Calculated properties

formula  system  method  remark  result
lanthanum solute at the Σ3[1-10](111) symmetrical tilt grain boundary in body-centered cubic molybdenum  area per solute atom of 0.69 nm²  r2SCAN  not checked against measurements  E_seg^FS (substitutional site in bulk Mo → most stable site on either fracture surface, negative = bound) -5.44 eV
Re at the Mo(110)/N-terminated wurtzite AlN(000-1) coincidence interface  0.84 nm² of interface per solute atom, surface cell ratio 6:5, relative rotation 19.5°, residual AlN strain 1.4% / -0.6%  r2SCAN  not checked against measurements; an idealized interface, with no sites tried inside the AlN; includes a transfer of charge that parted faces wouldn't have  free-surface segregation energy of a solute from a substitutional site in bulk Mo to the AlN fracture surface (negative if bound) -0.04 eV
Zn segregated to the coincidence interface between Mo(110) and Ti(0001)  1.05 nm² of interface per solute atom, supercell with 15:14 surface cells, rotation angle 0.4°, in-plane strains in Ti of 1.4% and -0.6%  r2SCAN  not checked against measurements; an idealized interface, with no sites tried inside the Ti; the partner has distorted; may depend strongly on the coverage; the host has moments that may be an artifact  fracture-surface segregation energy of a solute in Mo, from a bulk substitutional site to the Mo fracture surface, negative if bound -1.00 eV
Zn at the Mo(110)/TiN(001) coincidence interface  0.84 nm² of interface per solute atom, surface cell ratio 12:10, relative rotation 26.2°, residual TiN strain -1.9% / -4.1%  r2SCAN  not checked against measurements; an idealized interface, with no sites tried inside the TiN; the fracture surfaces are metastable  fracture-surface segregation energy of a solute in Mo, from a bulk substitutional site to the Mo fracture surface, negative if bound -2.27 eV